Simulation summary

optB88-vdW//rev-vdW-DF2 predicts that the reaction SiCl2N(CH3)2* → N(CH3)2* + SiCl2* on Si/Ti-terminated C54-TiSi2(131) (axes a < b < c) (remark: the same calculation in rev-vdW-DF2 missed its lab check) has a transition-state energy relative to the adsorbed reactant of 1.00 eV. RPBE//rev-vdW-DF2 gives scission of surface-bound Co(CH2CHCH2)(CO)2 into surface-bound Co(CH2CHCH2)(CO) and CO on the Co/Si termination of CoSi(100) (remark: this method puts whole depositions too far uphill) a reaction energy with each species adsorbed separately of -0.75 eV. r²SCAN gives an O atom (bonded to 1 In, 1 Ga and 2 Zn; 1.99 Å from the defect) at an O vacancy (charge +2; the missing O was bonded to 2 In, 1 Ga and 1 Zn; nearest metals Zn at 2.0 Å, Ga at 2.4 Å, In at 2.4 Å, In at 2.4 Å and Zn at 3.2 Å) in a-In–Ga–Zn–O with cation ratio In:Ga:Zn = 2:1:2 (remark: not checked against measurements; a learned potential made the glass; includes a lasting rearrangement of the glass; without the cell's charged background, about 0.2 eV higher per unit of positive charge; with the core hole its sign may differ) an O 1s XPS binding energy shift (initial-state approximation) referenced to the mean of all O sites in the defect-free film of 0.85 eV and an initial-state ΔBE(O 1s) vs. the same atom without the defect of 0.60 eV. scalar-relativistic ωB97M-V predicts that an isolated pair of neutral N and S atoms (lowest electronic state found, classical scattering by the repulsive part of the potential, by centre-of-mass energy) (remark: not checked against measurements) has a transport cross-section σ_tr at E = 100 eV of 2.00 Å², a transport cross-section σ_tr at E = 300 eV of 1.10 Å², a transport cross-section σ_tr at E = 1000 eV of 0.446 Å² and a transport cross-section σ_tr at E = 3000 eV of 0.174 Å². transition-state theory on r2SCAN+rVV10 predicts that the reaction O-H* + AlMe2(OiPr) → O-AlMe(OiPr)* + CH4 (first ligand exchange) on hydroxylated α-cristobalite SiO2(101) with 4.9 single silanols per nm² (1.63 nm² cell) (remark: this method missed its lab check on barriers) has a log10(k/s⁻¹) from the adsorbed state at 100 °C of 7.0, a log10(k/s⁻¹) from the adsorbed state at 200 °C of 8.4, a log10(k/s⁻¹) from the adsorbed state at 300 °C of 9.3 and a log10(k/s⁻¹) from the adsorbed state at 400 °C of 9.9. r2SCAN+rVV10 predicts that a tetragonal PbTiO3(001) thin film (space group P4mm) with platinum (001) top and bottom electrodes shorted together (17 cation planes thick, ending in PbO, fcc Pt strained to fit the film, single domain, with Ba in place of all the outermost cations at its top interface, polarized toward the top interface) (remark: not checked against measurements; carriers spilled into the film in r2SCAN+rVV10, so barriers and fields reflect a pinned band edge, not the interface) has a top-contact Schottky barrier for electrons minus that of the stoichiometric contact of -0.98 eV. HSE06 + a hydrogenic model with r2SCAN's band mass gives Br_{O} in rutile germanium dioxide (remark: the host's gap may be too narrow; this method missed its lab check) a (+1/0) charge transition level above the VBM of 3.78 eV and a (+1/0) charge transition level below the CBM of 0.02 eV. r2SCAN ΔSCF on r2SCAN+rVV10 geometries gives a C atom (in CH3S; bonded to 3 H and S) of reacted MeSH (split into CH3S (on Co) and H (on Co)) on clean Co(0001) (coverage 1.19 per nm²) (remark: not checked against measurements; other products may be lower) a core-level C 1s binding-energy shift (relative to C bonded to 3 H and S in gaseous MeSH, after adding the adsorbate-free surface's work function) of -1.64 eV, an initial-state part of the C 1s shift (relative to C bonded to 3 H and S in gaseous MeSH, after adding the adsorbate-free surface's work function) of 1.35 eV and a final-state (screening) part of the C 1s shift (relative to C bonded to 3 H and S in gaseous MeSH, after adding the adsorbate-free surface's work function) of -2.99 eV.